Calculated properties

Task: estimate the optB88-vdW result for V_Mg⁰ in CaMg2Rh (Cmcm, No. 63) (32-atom supercell).
Answer: density of states within about 0.4 eV of the Fermi energy 0.476 states/eV per atom

Task: estimate the hybrid DFT (HSE06) result for V_Te⁰ (site 2 of 3) in Zn8S5Te3 (Cm, No. 8) (32-atom supercell, elemental reference states).
Answer: defect formation enthalpy ΔHf 2.7 eV

Task: estimate the hybrid DFT (HSE06) result for a (110) slab of FeRh2Al3 (P4/mmm, No. 123) (6.2 Å slab) (remark: doubtful: it includes the strain energy of another functional's geometry).
Answer: γ_surf 1.7 J/m²

Task: estimate the DFT (r2SCAN) result for VCr3 (Cmcm).
Answer: density of states within about 0.4 eV of the Fermi energy 0.583 states/eV per atom

Task: estimate the DFT (r2SCAN) result for La3Cu2Sn2 (Immm, No. 71).
Answer: unit-cell parameter a 4.464 Å, length of lattice vector b 4.539 Å, unit-cell edge length c 19.07 Å, mass per unit volume 6.713 g/cc, mean NN distance 2.847 Å and separation of the closest pair of atoms 2.403 Å

Q: What does DFT-PBEsol give for V_Zr⁰ in ZrTi2N (Cmmm, No. 65) (36-atom supercell)?
A: The density of states within about 0.4 eV of the Fermi energy is 0.696 states/eV per atom.

Task: estimate the DFT-PBEsol result for a (100) slab of TaPd (P4/nmm, No. 129) (8.2 Å slab).
Answer: γ_surf 2.8 J/m²

Task: estimate the DFT-PBEsol result for InAl2B2As5 (R3m, No. 160).
Answer: formation enthalpy 0.0 eV/atom

Task: estimate the DFT-PBEsol result for As_S (site 4 of 4) in W3MoS4Se2Te2 (P3m1, No. 156) (substituted fraction x = 1/16) (remark: doubtful).
Answer: total magnetic moment per cell 0.000 Bohr magnetons and maximum atom-resolved spin moment 0.000 Bohr magnetons

Task: estimate the DFT (LDA) result for a (100) slab of Ba2OHI (C2/m, No. 12) (18.2 Å slab).
Answer: electron affinity χ 1.9 eV

Q: What does hybrid DFT (HSE06) give for a (101) slab of Lu2Au2Sn (P42/mnm, No. 136) (10.5 Å slab)?
A: The density of states within about 0.2 eV of the Fermi energy is 0.375 states/eV per atom.

Q: What does AM05 give for Hf3Rh4Pt (P4/mmm)?
A: The density of states within about 0.4 eV of the Fermi energy is 0.421 states/eV per atom.

Task: estimate the DFT-PBEsol result for a (110) slab of TiPdNiSn (F-43m, No. 216) (11.0 Å slab).
Answer: density of states within about 0.2 eV of the Fermi energy 0.902 states/eV per atom

Q: What does DFT (r2SCAN) give for Sb_Cu⁰ in EuCuSb (P63/mmc, No. 194) (24-atom supercell)?
A: The total magnetic moment per cell is 56.13 Bohr magnetons and the maximum atom-resolved spin moment is 6.929 Bohr magnetons.

Q: What does optB86b-vdW give for O substituting for Se in chalcopyrite AgAlSe2 (I-42d) (1 in 16) (remark: doubtful: it includes the strain energy of another functional's geometry)?
A: The energy of substitution is -2.4 eV.

Task: estimate the GW (G₀W₀@r2SCAN) result for SiS2 (Pna21, No. 33).
Answer: theoretical direct gap Eg,dir 4.866 eV

Q: What does vdW-DF-cx give for Hg_Ag in AgCu2AuSn2 (C2/c, No. 15) (substituted fraction x = 1/6)?
A: The density of states within about 0.4 eV of the Fermi energy is 0.329 states/eV per atom.

Task: estimate the DFT-PBEsol result for a (10-10) slab of Zr3Ni4Si2 (P-62m, No. 189) (10.9 Å slab).
Answer: density of states within about 0.2 eV of the Fermi energy 0.928 states/eV per atom

Task: estimate the MACE-MPA-0 (machine-learned potential) result for SrSn2O3 (Cmcm, No. 63).
Answer: Voigt–Reuss–Hill shear modulus 24.71 GPa, VRH-averaged elastic modulus E 61.66 GPa, maximum phonon frequency at Γ (simulation cell) 538.2 cm⁻¹, Poisson's ratio (Hill) 0.248, longitudinal sound velocity vl (polycrystalline) 3.724 km s⁻¹ and vt (polycrystal) 2.157 km s⁻¹

Q: What does PET-MAD-S 1.6 (machine-learned potential) give for Ta2NbAl2 (P4/mbm, No. 127) (remark: without LO-TO splitting)?
A: The ω_max(Γ) is 504 cm⁻¹.

Q: What does DFT (r2SCAN) give for a (100) film of Ca2Ir2In (about 10 Å thick (on the ordered crystal's own axes))?
A: The vacuum work function is 2.9 eV.

Task: estimate the DFT (r2SCAN) result for a (010) slab of AgGeSiP3 (Cm, No. 8) (7.5 Å slab).
Answer: electron affinity χ 5.1 eV

Task: estimate the hybrid DFT (HSE06) result for a (10-10) slab of Mg3Y3Cu2Ga (P-62m, No. 189) (19.3 Å slab) (remark: doubtful: it includes the strain energy of another functional's geometry).
Answer: γ_surf 1.2 J/m²

Q: What does DFT-PBEsol give for FeNbGe2 (P4/nmm, No. 129)?
A: The theoretical bandgap is 0.0 eV.